Crystal, Symmetry, Theory, Result
BaGeV2O8, C2/m, r²SCAN, rate of change of the band gap with pressure 32.0 meV/GPa; computed V(dE_g/dV) -1.60 eV; B 49.9 GPa
AgPdGaO4, Imma, r²SCAN, rate of change of the band gap with pressure -0.8 meV/GPa; computed V(dE_g/dV) 0.13 eV; computed volume deformation potential of the minimum direct band gap -1.39 eV; B 162 GPa
Pb2P2Se6, P21/c, r²SCAN+rVV10, rate of change of the band gap with pressure -45.0 meV/GPa; computed V(dE_g/dV) 1.62 eV; computed volume deformation potential of the minimum direct band gap 1.93 eV; B 35.9 GPa
C7H5Cl2FN2O3, P-1, r²SCAN+rVV10, rate of change of the band gap with pressure -50.8 meV/GPa; computed V(dE_g/dV) 0.74 eV; computed volume deformation potential of the minimum direct band gap 1.09 eV; B 14.6 GPa
C8H8K2O8Zn, C2/c, r²SCAN+rVV10, rate of change of the band gap with pressure 17.3 meV/GPa; computed V(dE_g/dV) -0.43 eV; computed volume deformation potential of the minimum direct band gap -0.36 eV; B 24.8 GPa
ZnMnO2, Pna21, r²SCAN+U, rate of change of the band gap with pressure 3.0 meV/GPa; computed V(dE_g/dV) -0.40 eV; computed volume deformation potential of the minimum direct band gap -0.58 eV; volume scaling exponent of the magnetic moment 0.14; B 134 GPa
Na2CuP, Cmcm, r²SCAN, rate of change of the band gap with pressure -18.5 meV/GPa; computed V(dE_g/dV) 0.69 eV; computed volume deformation potential of the minimum direct band gap 0.10 eV; B 37.4 GPa
RbSbS2, P-1, r²SCAN+rVV10, rate of change of the band gap with pressure -51.8 meV/GPa; computed V(dE_g/dV) 1.09 eV; computed volume deformation potential of the minimum direct band gap 0.15 eV; B 21.0 GPa